Computed values

[r²SCAN] trigonal Mg3Zn3S4Te2 (space group No. 156), neutral Mg-site vacancy (VMg) (site 3 of 3), 36-site supercell: mean radial shift ⟨Δr⟩ of the defect's first neighbours (negative if inward) = -0.243 Å, largest atomic shift in the host crystal = 0.298 Å
[r²SCAN] trigonal GaB2NAs2 (space group No. 156), neutral B-on-Ga antisite (BGa), 54-site supercell: mean radial shift ⟨Δr⟩ of the defect's first neighbours (negative if inward) = -0.286 Å, largest atomic shift in the host crystal = 0.288 Å
[r²SCAN] orthorhombic TaW5Mo2 (space group No. 55), neutral Ta-site vacancy (VTa), 32-site supercell: mean radial shift ⟨Δr⟩ of the defect's first neighbours (negative if inward) = -0.033 Å, largest atomic shift in the host crystal = 0.034 Å
[r²SCAN] tetragonal WCoGe2Si2 (space group No. 123), neutral W-on-Ge antisite (WGe), 24-site supercell: mean radial shift ⟨Δr⟩ of the defect's first neighbours (negative if inward) = 0.061 Å, largest atomic shift in the host crystal = 0.400 Å
[r²SCAN] orthorhombic Ni2Si (dinickel silicide) (space group No. 59), neutral Si-on-Ni antisite (SiNi) (13-fold site), 36-site supercell: mean radial shift ⟨Δr⟩ of the defect's first neighbours (negative if inward) = -0.006 Å, largest atomic shift in the host crystal = 0.159 Å
[PBEsol] tetragonal Ti3MoCo2Cu2 (space group No. 99), neutral Co-site vacancy (VCo), 32-site supercell (remark: doubtful: the result may have an error that comes from the set-up or the analysis): mean radial shift ⟨Δr⟩ of the defect's first neighbours (negative if inward) = -0.017 Å
[r²SCAN] cubic TiMo2Mn (space group No. 216), neutral Ti-on-Mn antisite (TiMn), 32-site supercell: mean radial shift ⟨Δr⟩ of the defect's first neighbours (negative if inward) = 0.060 Å, largest atomic shift in the host crystal = 0.074 Å
[r²SCAN] Sc4InBiN2 (space group P-6m2), neutral Bi vacancy, 32-atom cell: mean radial shift ⟨Δr⟩ of the defect's first neighbours (negative if inward) = -0.006 Å, largest atomic shift in the host crystal = 0.479 Å